C14H12Cl6Si2 (space group P-1), +1.5% biaxial strain in the (001) plane, other dimensions held by B3LYP → calculated electronic band gap 5.60 eV